Simulation summary

Formula & Symmetry & Case & Theory & Remark & Result & observed \\
\hline
AlAs3BGa & C2221 & - & SCAN & - & computed minimum direct energy gap 1.489 eV & - \\
GeS2Se6Sn3 & P3m1 & -1.2% axial strain in the [1-100] direction & r²SCAN+D3(BJ) & - & strain energy E_s 1.228 meV atom⁻¹; uniaxial stress (tension positive) -1.323 GPa & - \\
BaGeIr & P4/nmm & +1.5% equibiaxial strain in (001) & DFT (PBEsol) & - & volume 26.4 Å³/atom & - \\
Cd2GaLiTe4 & I-42m & - & optB88-vdW & - & E_form -0.52 eV atom⁻¹ & - \\
GaInNa2Te4 & I-42m & - & HSE06 hybrid DFT & - & unit-cell edge length a 6.236 Å; cell length c 14.93 Å; density 4.239 g cm⁻³; mean nearest-neighbor separation 2.768 Å & - \\
CsK2P2RbZn & R3m & - & PET-OMat-S (machine-learned potential) & - & single-crystal elastic constant C44 3.55 GPa; Voigt-Reuss-Hill Poisson ratio ν_VRH 0.317; v_L (polycrystal) 2.961 km s⁻¹; transverse elastic wave velocity in the polycrystal 1.534 km s⁻¹; Debye temperature derived from elastic moduli 151.2 K & - \\
RbLaO2 & R-3m & - & LAK & - & direction-averaged hole mass m_h (harmonic mean) 1.265 m0 & - \\
Sc2Ag3 & I4/mmm & at 5 GPa & r2SCAN meta-GGA & without LO-TO splitting & highest Γ-point phonon frequency 245 1/cm & - \\
Al3N2As & P3m1 & on the lattice of Al3N2P & SevenNet-l3i5 (machine-learned potential) & without LO-TO splitting & highest Γ-point phonon frequency 735 1/cm & - \\
SbTeY2 & R-3m & - & r2SCAN meta-GGA & - & electrical resistivity at 300 K 22.4 uOhm cm & - \\
hexagonal zinc monosulfide & - & - & MS2 & - & computed bandgap energy 2.60 eV & band gap 3.91 eV (2H, 2 K, gap at Gamma) \\
zinc metagermanate ilmenite & - & (0001) biaxial strain, ε_∥ = +2.4%, ε_⊥ = 0 & DFT-LDA & - & computed minimum direct energy gap 2.108 eV & - \\
L12 HfIr3 & - & shear strain of +1.5% between the [001] and [110] directions & r2SCAN meta-GGA & - & mean nearest-neighbor separation 2.773 Å; min. Hf–1NN distance 2.773 Å; maximum first-shell Hf–neighbour separation r_max 2.802 Å & - \\
Ag6AlZn & P-6m2 & - & r2SCAN meta-GGA & - & density 9.283 g cm⁻³; mean nearest-neighbor separation 2.832 Å; unit-cell edge length a 5.721 Å; cell length c 4.668 Å; Zn-site bond length averaged over the 12 nearest neighbours 2.855 Å & - \\
S5Ta2TeW & P3m1 & - & vdW-DF3-opt2 & - & computed bandgap energy 0.00 eV & - \\
Se6TaTiZr & P3m1 & +1.5% equibiaxial strain in (0001) & r²SCAN+rVV10 & without LO-TO splitting & highest Γ-point phonon frequency 292 1/cm & - \\